Computed values

In the lab, SiO2 (amorphous) shows an ionisation energy of 9.4 eV. DFT-PBE gives the (110) surface plane of orthorhombic tridymite (silica) (space group C222₁) (d_slab = 8.8 Å) a valence band maximum below the vacuum level of 7.2 eV. PBE+D3(BJ) gives a neutral Se vacancy (next to 3 Ta) in TaWSe4 (space group P-6m2) (24-atom cell) an average outward displacement of the defect's nearest neighbors of -0.113 angstrom and a maximum host-atom displacement of 0.143 angstrom. DFT-PBEsol gives a rhombohedral nickel(II) sulfide(112̄0) slab (d_slab = 14.1 Å) a mean distance to the closest neighbouring atom of 2.192 angstrom, a slab thickness between the outermost nuclei of 12.75 angstrom and a minimum distance between any two atoms of 2.162 angstrom. SevenNet-0 (machine-learned potential) predicts that Zn₃CdTe₄ (space group P4̄3m) has a V/N of 31 Å^3/atom. HSE06@PBE predicts that Al₂B₃N₅ (space group C2) has a calculated minimum vertical band gap of 5.189 eV. hybrid DFT (HSE06) gives the (11-20) surface of GaAlN2 (space group P3m1) (9.4 Å film) an electron affinity χ of 3.0 eV. DFT (LDA) predicts that a MnNiO₂(110) slab (space group P4/mmm) (d_slab = 8.7 Å) (remark: not the ground state; doubtful) has a net spin moment of 1.5 μ_B/atom. WC predicts that Ni2AlBi (space group Pmn21) has a calculated band-gap energy of 0.0 eV.